PET-OMat-S (machine-learned potential) predicts that a 2D slab of VMoSe2Te2 has a formation energy of -0.49 eV atom⁻¹.
RPBE predicts that RbFe2O6 (Fd-3m) (remark: doubtful: it includes the strain energy of another functional's geometry) has a formation energy of -1.04 eV atom⁻¹.